DFT results

1. anatase TiO2 (I41/amd), -0.75% biaxial strain in the (001) plane: Buckingham (force field) E_strain 1.728 meV atom⁻¹, average in-plane stress (tensile positive) -3.282 GPa
2. TiVGe4 (#22), +0.8% uniaxial strain along [100]: PET-MAD-S 1.6 (machine-learned potential) E_strain 0.445 meV atom⁻¹, longitudinal stress in uniaxial tension (+) or compression (−) 1.163 GPa
3. ordered Hf0.5Ti0.5N (#59), -3% biaxial strain in the (001) plane: PET-MAD-S 1.6 (machine-learned potential) E_strain 31.18 meV atom⁻¹, average in-plane stress (tensile positive) -16.37 GPa
4. Ge2SiN4 (#11), -1.5% biaxial strain in the (001) plane: DFT-LDA E_strain 6.599 meV atom⁻¹, average in-plane stress (tensile positive) -6.356 GPa
5. ordered W0.5Mo0.5 (#65), +2% biaxial strain in the (100) plane: PET-OMat-S (machine-learned potential) E_strain 19.69 meV atom⁻¹, average in-plane stress (tensile positive) 9.578 GPa
6. Ge4SSe2Te (#6), +0.5% biaxial strain in the (001) plane: rev-vdW-DF2 E_strain 0.260 meV atom⁻¹, average in-plane stress (tensile positive) 0.449 GPa
7. Ga4Al2N3As3 (#156), -3% biaxial strain in the (0001) plane: PET-MAD-S 1.6 (machine-learned potential) E_strain 16.70 meV atom⁻¹, average in-plane stress (tensile positive) -5.634 GPa
8. ordered AlSe0.5S0.5, isolated sheet, -0.75% biaxial strain in its plane: PBE+D3 E_strain 1.096 meV atom⁻¹, mean in-plane 2D stress (positive = tensile) -0.767 N/m